First-principles data

* (101) CaIrO₃ surface [Pnma]: r2SCAN surface energy σ 1.50 J/m^2
* (100) ordered Ga₂Te₁.₅Se₁.₅ surface [P1]: r2SCAN+rVV10 (remark: may be polar) surface energy σ 0.56 J/m^2
* (202̄3) Zr₂CN surface [P6₃/mmc]: r2SCAN surface energy σ 2.23 J/m^2
* (101̄7) ordered Bi₂Te₁.₅S₁.₅ surface [R3m]: r2SCAN+rVV10 surface energy σ 0.50 J/m^2
* (101̄0) TeO₂ surface [P3₂21]: r2SCAN surface energy σ 0.11 J/m^2
* (101̄1) LuGa₃ surface [P6₃/mmc]: r2SCAN surface energy σ 1.06 J/m^2
* (111̄) Ba₂SrIr₂O₉ surface [Cm]: r2SCAN (remark: may be polar) surface energy σ 0.66 J/m^2
* (202̄1) SnTe surface [P6₃mc]: r2SCAN+rVV10 surface energy σ 0.41 J/m^2
* (102) Ti₃BeB₄C surface [Amm2]: r2SCAN surface energy σ 3.03 J/m^2
* La2MgO4 [Cmce], (100) surface: r2SCAN surface energy σ 1.06 J/m^2
* (110) V₂Mn₅Co₂Al₃ surface [I4̄m2]: r2SCAN surface energy σ 2.12 J/m^2
* (211) Cs₈O surface [I4/m]: r2SCAN (remark: perhaps lowered by a distortion) surface energy σ 0.03 J/m^2
* (201) ScTiH₄ surface [P4/mmm]: r2SCAN surface energy σ 1.38 J/m^2
* (210) ordered BeGe₀.₅Si₀.₅N₂ surface [Pc]: r2SCAN surface energy σ 2.30 J/m^2
* (110) chalcopyrite MgSnP₂ surface: r2SCAN surface energy σ 0.80 J/m^2
* (011) Pb₄Sn₂VSbO₁₃ surface [P2₁]: r2SCAN (remark: may be polar) surface energy σ 0.90 J/m^2
* (103̄) Cu₄AlSi surface [P2₁/m]: r2SCAN surface energy σ 1.13 J/m^2
* (011) CaLa₃Rh₄O₁₄ surface [Pmna]: r2SCAN surface energy σ 1.06 J/m^2
* (001) MgHf₃B₈ surface [Pmmm]: r2SCAN surface energy σ 2.90 J/m^2
* (101̄) Mn₅FeAs₄ surface [C2/m]: r2SCAN surface energy σ 0.89 J/m^2
* Zn2PI [Pna21], (011) surface: r2SCAN+rVV10 surface energy σ 0.47 J/m^2
* (2̄11) ScZr₂TaO₈ surface [P1̄]: r2SCAN surface energy σ 1.22 J/m^2
* (102) Ti₇Ta₃C₈ surface [Pm]: PBEsol surface energy σ 2.31 J/m^2
* (211) Ag₂MgSnTe₄ surface [I4̄]: r2SCAN+rVV10 surface energy σ 0.45 J/m^2
* (331) ScIr₂Al surface [Fm3̄m]: PBEsol surface energy σ 2.48 J/m^2
* AgMgAuSiTe4 [I-4], (101) surface: r2SCAN+rVV10 surface energy σ 0.35 J/m^2
* (101̄3) Ir₂B₃ surface [P6₃/mmc]: r2SCAN surface energy σ 1.83 J/m^2
* (211) ordered CuGa₀.₆Al₀.₄Se₁.₈S₀.₂ surface [C2]: r2SCAN surface energy σ 0.46 J/m^2
* (010) Ta₂W₂B surface [Cmcm]: r2SCAN surface energy σ 3.67 J/m^2
* (101) TaAs₄O₈F surface [P4mm]: r2SCAN (remark: may be polar) surface energy σ 0.39 J/m^2
* CsBaBi [P4/nmm], (102) surface: r2SCAN surface energy σ 0.26 J/m^2
* (110) K₄ZnOS₂ surface [P2₁/c]: r2SCAN (remark: perhaps lowered by a distortion) surface energy σ 0.27 J/m^2